First-principles data

Within r2SCAN, ZnRaPH (space group P3m1) is found to have a nearest neighbours (Zn–H) of 1.71 Å, a nearest neighbours (Zn–P) of 2.51 Å and a nearest neighbours (Ra–H) of 2.58 Å.
Within r2SCAN, RhCoCa$_{2}$N$_{2}$ (space group Pmmm) is found to have a nearest neighbours (Co–N) of 1.78 Å, a nearest neighbours (Rh–N) of 1.87 Å and a nearest neighbours (Ca–N) of 2.50 Å.
Hg$_{2}$RbO$_{2}$ (space group P$\bar{1}$) was studied in r2SCAN, where its nearest neighbours (Hg–O) equals 2.01 Å and its nearest neighbours (Rb–O) equals 2.73 Å.
W$_{2}$AmNaO$_{8}$ (space group I$\bar{4}$) was studied in r2SCAN, where its nearest neighbours (W–O) equals 1.79 Å, its nearest neighbours (Am–O) equals 2.43 Å and its nearest neighbours (Na–O) equals 2.48 Å.
TbMnSi (space group P4/nmm) was studied in r2SCAN, where its nearest neighbours (Mn–Si) equals 2.56 Å and its nearest neighbours (Tb–Si) equals 2.99 Å.
Within r2SCAN, CrMo$_{3}$Zr$_{2}$ (space group R$\bar{3}$m) is found to have a nearest neighbours (Mo–Mo) of 2.63 Å, a nearest neighbours (Mo–Cr) of 2.69 Å and a nearest neighbours (Zr–Cr) of 3.08 Å.
Within r2SCAN, Zn$_{2}$RuLa (space group P2$_{1}$/m) is found to have a nearest neighbours (La–Ru) of 2.63 Å and a nearest neighbours (Zn–Zn) of 2.63 Å.
Within r²SCAN+rVV10, C$_{18}$H$_{13}$Cl$_{2}$N$_{3}$OS (space group P$\bar{1}$) is found to have a nearest neighbours (C–H) of 1.07 Å, a nearest neighbours (C–N) of 1.29 Å, a nearest neighbours (C–O) of 1.35 Å, a nearest neighbours (N–N) of 1.35 Å, a nearest neighbours (C–C) of 1.38 Å and a nearest neighbours (C–Cl) of 1.72 Å.
Within r2SCAN, Sc5Mg4Al (space group P4/mmm) is found to have a nearest neighbours (Sc–Al) of 2.97 Å and a nearest neighbours (Sc–Mg) of 3.09 Å.
Within r²SCAN+U, VNbMnO$_{6}$ (space group P2$_{1}$/m) is found to have a nearest neighbours (V–O) of 1.66 Å, a nearest neighbours (Nb–O) of 1.81 Å and a nearest neighbours (Mn–O) of 2.04 Å.
Within r2SCAN, Ti$_{2}$Ge (space group P4/nmm) is found to have a nearest neighbours (Ti–Ge) of 2.62 Å and a nearest neighbours (Ti–Ti) of 2.62 Å.
RuLuB$_{2}$ (space group Pnma) was studied in r2SCAN, where its nearest neighbours (B–B) equals 1.75 Å, its nearest neighbours (Ru–B) equals 2.22 Å and its nearest neighbours (Lu–B) equals 2.56 Å.
BiRh (space group Pnma) was studied in r2SCAN, where its nearest neighbours (Rh–Bi) equals 2.68 Å.
Pd$_{2}$La$_{4}$N (space group C2/m) was studied in r2SCAN, where its nearest neighbours (La–N) equals 2.59 Å and its nearest neighbours (Pd–Pd) equals 2.98 Å.
Within r²SCAN+rVV10, WCs$_{3}$S$_{4}$ (space group Pnma) is found to have a nearest neighbours (W–S) of 2.24 Å and a nearest neighbours (Cs–S) of 3.42 Å.
Ti$_{2}$BaF$_{11}$ (space group Ima2) was studied in r2SCAN, where its nearest neighbours (Ti–F) equals 1.83 Å, its nearest neighbours (F–F) equals 1.91 Å and its nearest neighbours (Ba–F) equals 2.64 Å.